First-principles data

amorphous 3:1:1 indium-gallium-zinc oxide, In atom (neighbours O at 2.09, 2.10, 2.28 and 2.29 Å; H at 1.91 Å; nearest metal Ga at 3.19 Å; 1.91 Å from the defect) at an O vacancy holding one H (charge +1; as H on metal; the missing O was bonded to 4 In; nearest metals In at 2.1 Å, In at 2.2 Å, In at 2.6 Å, In at 2.6 Å and In at 3.7 Å) / LAK on r²SCAN geometries (remark: such values missed their lab check, which had only other elements; a learned potential made the glass) / ¹¹⁵In NQCC (C_Q) -272 MHz / electric field gradient asymmetry parameter 0.77
non-crystalline In-Ga oxide of metal composition In:Ga = 1:1, In atom (with a share of the trapped electrons; neighbours O at 2.11, 2.20, 2.24 and 2.33 Å; nearest metal In at 2.66 Å; 3.5 Å from the defect) at interstitial H (charge -1; as a hydroxyl; nearest metals Ga at 2.3 Å, Ga at 2.6 Å, In at 2.6 Å, Ga at 2.6 Å and In at 2.7 Å) / HSE06 on r²SCAN geometries (remark: such values missed their lab check, which had only other elements; a learned potential made the glass; metals trap two of the electrons, and in HSE06 such forms are almost never as stable as charge +1; includes a lasting rearrangement of the glass) / ¹¹⁵In NQCC (C_Q) -292 MHz / electric field gradient asymmetry parameter 0.63
non-crystalline In-Zn oxide of metal composition In:Zn = 2:1, In atom (bonded to 5 O at 2.05 to 2.23 Å), defect-free, melt-quenched sample 3 / HSE06 on r²SCAN geometries (remark: such values missed their lab check, which had only other elements; a learned potential made the glass) / ¹¹⁵In NQCC (C_Q) -237 MHz
non-crystalline In-Ga oxide of metal composition In:Ga = 2:1, In atom (bonded to 5 O at 2.04 to 2.28 Å), defect-free, melt-quenched sample 8 / HSE06 on r²SCAN geometries (remark: such values missed their lab check, which had only other elements; a learned potential made the glass) / ¹¹⁵In NQCC (C_Q) -197 MHz
In₂O₃ (amorphous), In atom (neighbours O at 2.09, 2.13, 2.15, 2.28, 2.31 and 2.35 Å; nearest metal In at 3.16 Å; 2.55 Å from the defect) at interstitial H (charge +1; as a hydroxyl; nearest metals In at 2.6 Å, In at 2.6 Å, In at 2.6 Å, In at 2.7 Å and In at 2.8 Å) / HSE06 on r²SCAN geometries (remark: such values missed their lab check, which had only other elements; a learned potential made the glass) / ¹¹⁵In NQCC (C_Q) -194 MHz / electric field gradient asymmetry parameter 0.81
non-crystalline In-Ga oxide of metal composition In:Ga = 1:2, In atom (bonded to 5 O at 2.00 to 2.36 Å), defect-free, melt-quenched sample 6 / r²SCAN (remark: such values missed their lab check, which had only other elements; a learned potential made the glass) / ¹¹⁵In NQCC (C_Q) -299 MHz / electric field gradient asymmetry parameter 0.45
amorphous In-Ga-Zn oxide (In:Ga:Zn = 2:1:2), In atom (bonded to 5 O at 2.03 to 2.24 Å), defect-free, quenched sample 7 / HSE06 on r²SCAN geometries (remark: such values missed their lab check, which had only other elements; a learned potential made the glass) / ¹¹⁵In NQCC (C_Q) -326 MHz
amorphous InGaZnO4 (cooled at 3 K/ps), In atom (bonded to 5 O at 2.04 to 2.26 Å), defect-free, quenched sample 6 / HSE06 on r²SCAN geometries (remark: such values missed their lab check, which had only other elements; a learned potential made the glass) / ¹¹⁵In NQCC (C_Q) 107 MHz